When H2S on α-cristobalite SiO2(101) with 4.9 Si-CH3/nm² (molecularly adsorbed at 0.61 per nm²) is calculated with RPA@PBEsol//r²SCAN+rVV10 (remark: not checked against measurements), the E_ads (negative for stable adsorption) is -0.16 eV.